Computed values

transition-state theory on ωB97M-V//r2SCAN+rVV10 predicts that the reaction O-[C4H12NSi]* + Zr(NMe2)4 → O-Zr(NMe2)3* + [C4H12NSi]NMe2 (Zr(NMe2)4 = tetrakis(dimethylamido)zirconium) at a full inhibitor layer of bis(dimethylamino)dimethylsilane (bound by SiMe2(NMe2)2 + H* → SiC4H12N* + C2H7N; 2.1 per nm²) on a-SiO2 (4.1 OH/nm²) (1.45 nm² supercell, gas pressure 10 Pa) (remark: not checked against measurements; an unconfirmed saddle; one patch of a glass that a learned potential made; the slab has a lower form; with estimated vibrations) has a log10 of the rate constant from the adsorbed state in s⁻¹ at 250 °C of -6.5.
transition-state theory on HSE06-D3(BJ)//r2SCAN+rVV10 predicts that the reaction N-H* + Hf(MeCp)2Me(OMe) → N-Hf(MeCp)2Me* + MeOH (Hf(MeCp)2Me(OMe) = methoxo(methyl)bis(methylcyclopentadienyl)hafnium) at a full inhibitor layer of acetic acid (bound by AcOH + NH2* → C2H3O2* + NH3; 4.3 per nm²), less one molecule per cell, on a-Si3N4 with an areal density of 4.3 per nm² for NH2 and 4.3 per nm² for NH (1.16 nm² supercell, gas pressure 10 Pa) (remark: not checked against measurements; a spectator ligand has slipped on or left its metal; its edge-sharing tetrahedra may be unusually reactive; one patch of a glass that a learned potential made; the slab has a lower form; with estimated vibrations) has a log10 of the rate constant from the adsorbed state in s⁻¹ at 250 °C of -13.5.